First-principles data

HSE06 gives Bi substituting for Mg in wurtzite MgSe (space group P63mc) (1 in 24) a substitution energy E_sub of 3.91 eV.